{"compound": "Hf3TiNbN5", "space_group": "Cm", "method": "DFT-PBEsol", "net magnetic moment [μB per atom]": 0.00}
{"compound": "HfZn2Al (101) surface", "space_group": "P4/mmm, no. 123", "method": "DFT-PBEsol", "surface energy [J/m²]": 2.05}
{"compound": "Ag3GaAl4", "space_group": "R-3m", "method": "DFT (r2SCAN)", "density [g/cm³]": 6.29, "energy above competing phases [meV/atom]": 51, "cohesive energy [eV/atom]": 3.21, "states at Fermi level [per eV per atom]": 0.31}
{"compound": "LiAgTiO3", "space_group": "R3c, no. 161", "method": "hybrid DFT (HSE06)", "calculated least direct gap [eV]": 3.92, "calculated band gap with spin-orbit coupling [eV]": 3.75, "density [g/cm³]": 5.30, "energy above competing phases [meV/atom]": 275}
{"compound": "Pd5SnGe2", "space_group": "I4/mcm, no. 140", "method": "DFT (r2SCAN)", "volume [Å³ per atom]": 15.8}
{"compound": "Ba3Hg5", "space_group": "P63/mcm, no. 193", "method": "DFT (r2SCAN)", "volume [Å³ per atom]": 35.6}
{"compound": "InTaO3 (100) surface", "space_group": "Fd-3m, no. 227", "method": "DFT (r2SCAN)", "surface energy [J/m²]": 0.86}
{"compound": "TiHg2", "space_group": "P6/mmm", "method": "r2SCAN+rVV10", "density [g/cm³]": 12.56, "energy above competing phases [meV/atom]": 134, "cohesive energy [eV/atom]": 2.09, "states at Fermi level [per eV per atom]": 0.49}
{"compound": "Mg7SiN6", "space_group": "Ibam", "method": "ensemble Monte Carlo (on r2SCAN's valleys corrected by HSE06)", "mean velocity of electrons over their first 50 nm at 100 kV/cm and 600 K [10⁷ cm/s]": 0.79, "drift velocity of electrons at 100 kV/cm and 600 K [10⁷ cm/s]": 0.83}
{"compound": "NdCrBeB3", "space_group": "Cmmm", "method": "DFT (r2SCAN)", "formation energy [eV per atom]": -0.36}
{"compound": "BaSr7Ac8Ga8Ti8O48", "space_group": "F-43m, no. 216", "system": "gap: own, wavelength: 266, thickness: 500", "method": "r2SCAN with independent particles and PBE0's gap, at 266 nm", "refractive index at 266 nm, if that lies below the direct gap": 2.27, "birefringence at 266 nm, if that lies below the direct gap": 0.000}
{"compound": "Ga3AlN4", "space_group": "I-42m, no. 121", "system": "temperature: 300", "method": "Boltzmann equation in PET-MAD, on a structure that the potential relaxed and DFT didn't", "share of the lattice thermal conductivity that is tunnelling between modes at 300 K by the Boltzmann equation in a learned potential [%]": 0.12, "share of the heat-carrying phonons' scattering that is by four-phonon collisions at 300 K by the Boltzmann equation in a learned potential [%]": 2.7, "free path beyond which half of the heat is carried at 300 K by the Boltzmann equation in a learned potential [nm]": 365.6, "lattice thermal conductivity along a at 300 K by the Boltzmann equation in a learned potential [W/(m K)]": 121.76, "lattice thermal conductivity along b at 300 K by the Boltzmann equation in a learned potential [W/(m K)]": 121.76, "lattice thermal conductivity along c at 300 K by the Boltzmann equation in a learned potential [W/(m K)]": 115.30}
{"compound": "Nb3VO5", "space_group": "P-1", "system": "double counting: following, bands: r2scan, kelvin: 600, wavelength: 633", "method": "r2SCAN+DMFT at 600 K with no U on the anions, paramagnetic, at long wavelengths", "long-wave refractive index by DMFT": 3.35}
{"compound": "Cs3Al3OSe5", "space_group": "P-1, no. 2", "method": "DFT (r2SCAN)", "formation energy [eV per atom]": -1.60}
{"compound": "Ag2ZnGeTe4", "space_group": "Pc, no. 7", "system": "temperature: 300", "method": "r2SCAN+rVV10", "lattice thermal conductivity in its best direction at 300 K by the Boltzmann equation in r2SCAN [W/(m K)]": 0.97, "mean lattice thermal conductivity with one isotope of each element at 300 K by the Boltzmann equation in r2SCAN [W/(m K)]": 0.91, "share of the heat-carrying phonons' scattering that is by four-phonon collisions at 300 K by the Boltzmann equation in r2SCAN [%]": 24.5, "free path beyond which half of the heat is carried at 300 K by the Boltzmann equation in r2SCAN [nm]": 44.3, "lattice thermal conductivity along a at 300 K by the Boltzmann equation in r2SCAN [W/(m K)]": 0.91, "lattice thermal conductivity along b at 300 K by the Boltzmann equation in r2SCAN [W/(m K)]": 0.85}
{"compound": "LiCrSb4O8", "space_group": "P-4b2, no. 117", "system": "gap: HSE06, wavelength: 193, period: 100, width: 30, height: 150", "method": "Meep, on r2SCAN with the gap of HSE06", "wire-grid extinction ratio at 193 nm [dB]": 38.1, "wire-grid transmittance at 193 nm [%]": 26}